Calculated properties

Compound & Functional & Remark & Distance to the nearest Si atom (at its lowest site) [Å] & Height above the clean surface's outermost atom (at its lowest site) [Å] & Bader charge (at its lowest site) [e] & Magnitude of its Hirshfeld spin moment (at its lowest site) [μB] \\
\hline
isolated Mo atom on 2×1-reconstructed Si(100) with each dimer atom capped by one Cl & r2SCAN+rVV10 & the adatom is metastable, as it's lower once it enters or rearranges the surface; it lies within the top layers, so is no ordinary adatom & 2.45 & -3.05 & 0.37 & 0.00 \\